Compound & Symmetry & Case & Method & Remark & Result \\
\hline
gaseous W(CO)4(NMe3) & - & name: tetracarbonyl(trimethylamine)tungsten & binary-encounter-Bethe (BEB) theory on Hartree-Fock orbitals with an ωB97M-V threshold & not checked against measurements & total electron-impact ionization cross section at 8 eV 0.274 Å²; total electron-impact ionization cross section at 10 eV 1.60 Å²; total electron-impact ionization cross section at 12 eV 2.80 Å²; total electron-impact ionization cross section at 15 eV 4.36 Å²; total electron-impact ionization cross section at 20 eV 8.53 Å²; total electron-impact ionization cross section at 30 eV 16.5 Å² \\
NiSi & Pnma & As-As pair (As on Si's site), MnP type structure, 96-site supercell, 3.77 Å apart, on lattice sites 3.80 Å apart, sharing 2 host neighbours & r2SCAN meta-GGA & - & relaxation volume change ΔV$_{rel}$ on pairing 0.1 Å³; largest displacement among the host lattice atoms 0.08 Å; As Bader charge -0.13 e; shortest As-Ni interatomic distance 2.30 Å; displacement of As from the ideal lattice site 0.02 Å \\
hydroxylated monoclinic HfO$_2$($\bar{1}$11) with 2.3 terminal and 2.3 bridging OH/nm² & - & reaction O-AlMeCl* + H2O → O-AlCl(OH)* + CH4 (co-reactant's ligand exchange; following O-H* + AlMe2Cl → O-AlMeCl* + CH4; the grafted Al is bonded to one O and one OH of the surface), 1.31 nm² cell & RPBE//r2SCAN+rVV10 & not checked against measurements & adsorption energy before reaction (negative if bound) -0.72 eV; energy of reaction between isolated reactants and isolated products -1.33 eV; E$_{rxn}$ at the most stable site found (separated products vs. separated reactants) -1.72 eV; E(adsorbed products) − E(separated reactants), before desorption -1.13 eV; desorption energy of the gas-phase product -0.20 eV \\
bare Re(0001) & - & ordered monolayer of the thiol C18H38S (R-SH → RS* + ½ H2, R = octadecyl), 5.08 molecules per nm², 1 per cell & optB88-vdW on rev-vdW-DF2 geometries & this kind of calculation missed its lab check; such changes were mostly too negative; noisy by about 0.05 eV & work function difference (coated minus uncoated) -1.72 eV \\
gaseous PH(CF3) & - & name: hydrido(trifluoromethyl)phosphorus & binary-encounter-Bethe (BEB) theory on G0W0 levels//ωB97X-D3(BJ) & this method missed its lab check & maximum total electron-impact ionization cross section 8.49 Å² \\
the transition state of the gas-phase ligand exchange ZnCl2 + SiH2I2 → ZnClI + SiH2ClI & - & singlet path & ωB97X-D3(BJ) & - & modulus of the imaginary frequency ω‡ 118 cm-1; Hirshfeld group charge Q of the atoms originating from the first reactant 0.01 e \\
bare Ta(110) facet & - & reaction Hf(NMe2)4 → Hf(NMe2)3* + NMe2* (dissociative adsorption), 1.23 nm² cell & r2SCAN+rVV10 & - & Bader charge on the reacting Ta atom in the transition state 0.04 e; Bader charge on the reacting Hf atom in the transition state 1.93 e; Bader charge on the reacting N atom in the transition state -1.28 e \\
Ge wet-etch step modeled by Ge-Ge cleavage of the GeH$_2$(GeH$_3$)-GeH$_3$ cluster with F⁻(aq) & - & no further explicit waters, etchant at 1 mol/L, direct path with no adduct & ωB97M-V/SMD//B3LYP-D4 & this method missed its lab check; rough, as its top isn't a saddle; with so few waters the barrier may be far off; ωB97M-V's barriers for Ge and SiGe are far above those from measured etch rates & Δ‡G at 25 °C (greatest increase from the reactants or any preceding local minimum) 59.2 kJ mol⁻¹; log10 of the per-bond transition state theory rate in s⁻¹ at 25 °C in 1 M etchant 2.4; log_10 of the per-bond second-order Eyring rate constant (M⁻¹ s⁻¹) at 25 °C in the dilute limit 2.4 \\
bare NiAl(110) & - & ordered monolayer of the phosphonic acid C10H6F17O3P (R-PO(OH)2 → RPO3H* + ½ H2, R = 1H,1H,2H,2H-perfluorodecyl), 2.47 molecules per nm², 2 per cell & rev-vdW-DF2 & - & number of gauche torsions along the tails, N$_g$ 1 per cell; mean number of surface anchoring bonds 2 per molecule; average O–Al bond length (molecule–surface) 1.88 Å \\
w-AlN & - & Mn atom occupying an Al lattice site, charge +2, spin 1, about C3v symmetry, nucleus: Al with 4 N at 1.89 Å, 5.02 Å from the atom with the most spin & r2SCAN on HSE06 geometries & the isotropic part lacks core polarization & isotropic hyperfine parameter a for ²⁷Al -0.47 MHz; ²⁷Al anisotropic hyperfine constant b (A∥ = a + 2b) 0.15 MHz \\
reaction Al(CH3)3* → Al(CH3)2* + CH3* on Al-terminated γ-TiAl(110) precovered with 8.8 Cl per nm² & - & 1.37 nm² cell & harmonic transition-state theory on RPBE//rev-vdW-DF2 & the layer has a lower arrangement that the search missed; the surface itself rearranges; counts from the reactant's rearranged layer; the search may have missed a lower arrangement of the layer; may include a further rebuilding of the surface; the layer is metastable; any barrier to entering the layer is left out & base-10 logarithm of the reaction probability per incident gas molecule at 300 °C, if not blocked by the layer -13.1 \\
a-In-Ga-O (cation ratio In:Ga = 1:2) & - & O atom (neighbours Ga at 1.83 Å (which has 4 O), Ga at 1.90 Å (3 O), In at 2.11 Å (5 O); 2.42 Å from the defect) at an O vacancy holding one H (charge +1; as H on metal; the missing O was bonded to 1 In and 2 Ga; nearest metals Ga at 1.7 Å, In at 2.2 Å, Ga at 2.4 Å, In at 3.2 Å and Ga at 3.6 Å) & r2SCAN meta-GGA & not checked against measurements; a learned potential made the glass; without the cell's charged background, about 0.2 eV higher per unit of positive charge; with the core hole its sign may differ & initial-state chemical shift of the O 1s binding energy from its mean in the defect-free film 0.82 eV; O 1s binding energy shift in the initial-state approximation, relative to the same atom without the defect 0.71 eV \\